According to HSE06, orthorhombic Fe$_7$Ni (No. 47) (under biaxial strain of -2.25% in the (001) plane) has a DOS within ~0.2 eV of E$_F$ of 0.358 states/eV per atom, a spin polarization P close to the Fermi level of -38.56 %, a highest spin moment of any atom of 3.236 μ_B, a strain energy per atom of 4.875 meV per atom and an average of the two in-plane principal stresses (tension taken as positive) of -4.342 GPa.